Calculated properties

Calculations on tetragonal Co2Ga2IrMn2Pd (P-4m2) (under 2 GPa) with r2SCAN meta-GGA yield a length of lattice vector a of 4.193 Å, a cell parameter along the c axis of 5.888 Å, a ρ_calc of 10.68 g/cm3, a mean NN distance of 2.556 Å, a shortest Ga nearest-neighbour distance of 2.558 Å and a distance from Ga to its farthest first-shell neighbor of 2.565 Å.
Measurements on unstrained Ca2SnO4 (Pbam) find a band gap of 5.05 eV. Calculations on Ca2SnO4 (Pbam) (-1.5% biaxial strain in the (010) plane) with LAK yield a computed band gap of 3.70 eV.
With HSE06+D3, we obtain for monoclinic C8H24In2N2 (P21/c) a ρ_calc of 1.811 g/cm3, a mean NN distance of 1.219 Å, a ∠(a, c) of the conventional cell of 94.06 ° and a mean bond length between the In site and its 2 nearest neighbours of 1.721 Å.
Calculations on monoclinic Ge4In2La3 (C2/m) with PET-OMAD-S (machine-learned potential) yield a softest optical mode frequency at q = 0 (negative if unstable) of -28.54 cm⁻¹.
With PET-MAD-S 1.6 (machine-learned potential), we obtain for Ba2Ca2Au4BiSb3 (Cm) an E_form of -0.97 eV/atom.
Calculations on monoclinic BaBiPt2Sb (P21/m) with DFT (PBEsol) (remark: doubtful) yield a density of states N(E) averaged over approximately EF ± 0.2 eV of 0.553 states/eV per atom.
Calculations on tetragonal Ge2O8TiZr (I-4) (-1.2% biaxial strain parallel to (001)) with optB88-vdW (remark: doubtful) yield an electron band mass of 6.57 m_0.
With CHGNet 0.3.0 (machine-learned potential), we obtain for orthorhombic GeNV3 (Cmcm) (+1.2% biaxial strain parallel to (001)) an average volume per atom of 12.1 Å^3/atom.